Simulation summary

formula & case & method & remark & result \\
\hline
reaction Co(Me-amd)2* → Co(CH3NC(CH3)NCH2)(Me-amd)* + H* on Co/Si-terminated CoSi(100) precovered with 5.1 CH3 per nm² & 1.56 nm² cell, Me-amd: N,N'-dimethylacetamidinate & optB88-vdW//rev-vdW-DF2 & the same calculation in rev-vdW-DF2 missed its lab check on clean surfaces' barriers & activation energy from the adsorbed reactant 1.26 eV; transition-state energy referenced to the vapor-phase reactant -2.08 eV \\
reaction Cu(Me-amd)* → Cu(CH3NC(CH3)NCH2)* + H* on Al/Cu-terminated η2-CuAl(001) (axes b < c < a) & Me-amd: N,N'-dimethylacetamidinate & rev-vdW-DF2 & this method missed its lab check; the barrier may be too low, as DFT didn't follow the whole path & activation energy from the adsorbed reactant 1.53 eV; transition-state energy referenced to the vapor-phase reactant -2.98 eV \\
the reaction CH3CH(CH2)NC(CH3)NC(CH3)CH3* → CH3C(CH3)NC(CH3)NCH(CH2)CH2* + H* on Al-terminated NiAl(100) & - & rev-vdW-DF2 & this method missed its lab check & activation energy from the adsorbed reactant 1.14 eV \\
the reaction CH3OH* → CH3O* + H* on Rh(211) precovered with 2.8 CH2CHCH2 per nm² & 1.07 nm² cell & RPBE//rev-vdW-DF2 & the reactant is unbound in this method, so this means little & activation energy from the adsorbed reactant 0.88 eV \\